| Crystal | System | Functional | Remark | Result |
|---|---|---|---|---|
| alpha-cristobalite SiO₂ (101) surface carrying 4.9 × 10¹⁴ single silanols/cm² | band of the O-H stretch of OH bonded to Ru and Si (one mode per cell) at the reacting site after the step O-H* + Ru(EtCp)(dmpd) → O-Ru(EtCp)* + Hdmpd (dmpd = 2,4-dimethylpentadienyl), lateral cell size 1.6 nm² | r²SCAN+rVV10 | the product may have lower forms | average length of the bonds undergoing the stretching vibration 0.963 Å; bond-projected interatomic force constant in Cartesian coordinates 48.9 eV/Å² |
| otherwise H-covered Si(001)-2×1 | band of the Ge-H stretch of GeH2 bonded to two Si (the higher in wavenumber of 2 such; one mode per cell) at the reacting site before the step Cl* + H* → HCl(g) (with both atoms from the first of two neighbouring top atoms that aren't dimerised (SiH-Cl and GeH-H); each site atom also has an outer H), 2.4 nm² cell | GGA-PBEsol | - | average length of the bonds undergoing the stretching vibration 1.537 Å |